Calculated properties

With HSE06, we obtain for YCoF5 in C2/c a largest spin moment on one atom of 2.793 μB.

Calculations on hexagonal CNaO5Pu in P6_3/mmc, hexagonal (+1.2% biaxial strain in the (11-20) plane) with LDA+U yield a largest spin moment on one atom of 2.385 μB.